First-principles data

Q: What does GGA-PBEsol give for KRbGeF6 (#149)?
A: The calculated band gap is 5.9 eV.

Task: estimate the MS2 result for MgSr2Te3 (#164) (ordered P-3m1 structure with 33% unlike-atom pairs).
Answer: calculated band gap 2.0 eV

Task: estimate the r²SCAN result for Sn3Pd2Ca2Ge (#8).
Answer: calculated band gap 0.0 eV

Q: What does CAM-B3LYP give for AuCdF5 (#2)?
A: The calculated band gap is 7.5 eV.

Task: estimate the DFT-LDA result for CO2 (P42/mnm).
Answer: calculated band gap 6.3 eV

Q: What does r²SCAN give for Pb2ZnBeAs4 (#1)?
A: The calculated band gap is 0.0 eV.

Task: estimate the HSE12+SOC result for Sn3Ge2Pb7 (#156).
Answer: calculated band gap 0.0 eV

Q: What does BEEF-vdW give for GaInAs2 (#156)?
A: The calculated band gap is 0.0 eV.
As measured, Ga0.5In0.5As (alloy, F-43m) has a band gap of 0.81 eV.